First-principles data

| Formula | Symmetry | System | Theory | Remark | Mean phonon-defect scattering rate τ⁻¹ at 2 THz from the force-constant perturbation VK alone [ns⁻¹] | Mean phonon-defect scattering rate τ⁻¹ at 3 THz from the force-constant perturbation VK alone [ns⁻¹] | Mean phonon-defect scattering rate τ⁻¹ at 4 THz from the force-constant perturbation VK alone [ns⁻¹] | Mean phonon-defect scattering rate τ⁻¹ at 6 THz from the force-constant perturbation VK alone [ns⁻¹] | Mean phonon-defect scattering rate τ⁻¹ at 8 THz from the force-constant perturbation VK alone [ns⁻¹] | Mean phonon-defect scattering rate τ⁻¹ at 12 THz from the force-constant perturbation VK alone [ns⁻¹] |
|---|---|---|---|---|---|---|---|---|---|---|
| 4H-SiC | P63mc | B on C's site, 4H polytype, quasi-cubic (k) C site, neutral, 1 unpaired electron, 1e20 defects/cm³ | r2SCAN + T-matrix and Boltzmann transport | this method missed its lab check; leaves out scattering by the defect's spin or reorientation; rough, as its electronic state depends on the k-points; the force constants are rough | 0.57 | 3.1 | 11 | 82 | 110 | 72 |
| wurtzite AlN | P63mc | Be on Al's site, charge -1, no free-carrier scattering, 1e20 defects/cm³ | r2SCAN + T-matrix and Boltzmann transport | this method missed its lab check on dopants that give free carriers; the defect's scattering is probably a little low | 0.050 | 0.34 | 1.4 | 12 | 58 | 110 |